r2SCAN+SOC run on Ag2Te2O5 (space group Ima2) finished: VB spin splitting = 6 meV, spin-splitting energy ΔE (CB) = 7 meV
r2SCAN+SOC run on Ba4Ga2O7 (space group P2_1/c) finished: VB spin splitting = 0.00 meV, VB spin-splitting coefficient α = 0.00 eV Å, spin-splitting energy ΔE (CB) = 0.00 meV, conduction band spin splitting parameter αc = 0.00 eV Å
r2SCAN+SOC run on SrZnOSe (space group P6_3mc) finished: VB spin splitting = 0.00 meV, spin-splitting energy ΔE (CB) = 1 meV, conduction band spin splitting parameter αc = 0.13 eV Å
r2SCAN+SOC run on K2NaInAs2 (space group Ibam) finished: VB spin splitting = 0.00 meV, VB spin-splitting coefficient α = 0.00 eV Å, spin-splitting energy ΔE (CB) = 0.00 meV, conduction band spin splitting parameter αc = 0.00 eV Å
r2SCAN+SOC run on CdTiO3 (space group Pna21) finished: VB spin splitting = 0.00 meV, spin-splitting energy ΔE (CB) = 0.00 meV, conduction band spin splitting parameter αc = 0.09 eV Å
r2SCAN+SOC run on Hf2NiPdSn2 (space group Pm) finished: VB spin splitting = 25 meV, VB spin-splitting coefficient α = 0.16 eV Å, spin-splitting energy ΔE (CB) = 0.00 meV
r2SCAN+SOC run on TlTaOI4 (space group C2) finished: VB spin splitting = 0.00 meV, VB spin-splitting coefficient α = 0.13 eV Å, spin-splitting energy ΔE (CB) = 0.00 meV
r2SCAN+SOC run on ScGa7N8 (space group Cm) finished: VB spin splitting = 0.00 meV, VB spin-splitting coefficient α = 0.08 eV Å, spin-splitting energy ΔE (CB) = 0.00 meV